First-principles data

R3m InGaZnO4 with H substituted for 1% of the O atoms (4.9×10²⁰ cm⁻³), Ga and Zn separated into different layers, periodic neutral dopants, 1Ga+3Zn neighbor site, undoped r2SCAN lattice parameters, w/o SOC
functional: DFT (r2SCAN)
remark: the same calculation in HSE06 missed its lab check
rise of the absorption edge (undoped host with as many electrons in rigid bands): 0.794 eV
optical effective mass (undoped host with as many electrons in rigid bands): 0.354 m_e
unscreened plasma energy (undoped host with as many electrons in rigid bands): 1.38 eV

ZnTe (F-43m) with Al on 3.12% of the Zn sites (5.6×10²⁰ cm⁻³), periodic array of neutral dopants, at the undoped r2SCAN+rVV10 lattice, no spin-orbit coupling
functional: TASK on r2SCAN geometries
remark: the same calculation in HSE06 missed its lab check; the sampled k-points may miss some valleys
rise of the absorption edge (undoped host with as many electrons in jellium): 0.506 eV
optical effective mass (undoped host with as many electrons in jellium): 0.269 m_e
unscreened plasma energy (undoped host with as many electrons in jellium): 1.69 eV

ZnSe (F-43m) with 6.25% of the Se atoms replaced by I (1.4×10²¹ cm⁻³), periodically doped with neutral impurities, r2SCAN cell parameters from before doping, excluding SOC
functional: DFT (r2SCAN)
remark: the same calculation in HSE06 missed its lab check; the sampled k-points may miss some valleys
rise of the absorption edge (undoped host with as many electrons in jellium): 1.451 eV
optical effective mass (undoped host with as many electrons in jellium): 0.407 m_e
unscreened plasma energy (undoped host with as many electrons in jellium): 2.16 eV

Zn2SnO4 (P4122) with Ga on 12.5% of the Zn sites (3.1×10²¹ cm⁻³), periodic array of neutral dopants, site beside 6 O, at the undoped r2SCAN lattice, site symmetry 2, no spin-orbit coupling
functional: LAK on r2SCAN geometries
remark: the same calculation in HSE06 missed its lab check; another form is close in energy, and other methods may prefer it
rise of the absorption edge (undoped host with as many electrons in rigid bands): 1.902 eV
optical effective mass (undoped host with as many electrons in rigid bands): 0.575 m_e
unscreened plasma energy (undoped host with as many electrons in rigid bands): 2.72 eV

ZnTe (space group F-43m) doped with 5.6×10²⁰ cm⁻³ Sb occupying 3.12% of the Te sublattice, ordered doping with neutral centers, lattice parameters constrained to undoped r2SCAN+rVV10 values, excluding spin-orbit coupling
functional: LAK on r2SCAN geometries
remark: the same calculation in HSE06 missed its lab check
rise of the absorption edge: 0.160 eV
optical effective mass of the holes: 0.536 m_e
unscreened plasma energy: 1.20 eV

In2O3 (Ia-3) doped with phosphorus to 9.5×10²⁰ cm⁻³ (3.12% of the indium sites), dopants: neutral and periodic, site neighbors: 6 O, lattice: undoped r2SCAN, site symmetry: 2, SOC: off
functional: TASK on r2SCAN geometries
remark: the same calculation in HSE06 missed its lab check
rise of the absorption edge (undoped host with as many electrons in rigid bands): 1.623 eV
optical effective mass (undoped host with as many electrons in rigid bands): 0.461 m_e
unscreened plasma energy (undoped host with as many electrons in rigid bands): 2.39 eV

wurtzite CdS (P63mc) with Cl on 6.25% of the S sites (1.2×10²¹ cm⁻³), periodic array of neutral dopants, at the undoped r2SCAN+rVV10 lattice, no spin-orbit coupling
functional: TASK on r2SCAN geometries
remark: the same calculation in HSE06 missed its lab check
rise of the absorption edge (undoped host with as many electrons in rigid bands): 1.312 eV
optical effective mass (undoped host with as many electrons in rigid bands): 0.530 m_e
unscreened plasma energy (undoped host with as many electrons in rigid bands): 1.80 eV

ZnSe (space group F-43m) doped with 3.4×10²⁰ cm⁻³ Al occupying 1.56% of the Zn sublattice, periodically doped with neutral impurities, r2SCAN cell parameters from before doping, excluding SOC
functional: LAK on r2SCAN geometries
remark: the same calculation in HSE06 missed its lab check
rise of the absorption edge (undoped host with as many electrons in rigid bands): 0.876 eV
optical effective mass (undoped host with as many electrons in rigid bands): 0.312 m_e
unscreened plasma energy (undoped host with as many electrons in rigid bands): 1.23 eV